Simulation summary

When Al2As3Ga2P (No. 38) is calculated with evGW0@r2SCAN, the calculated energy gap is 1.93 eV.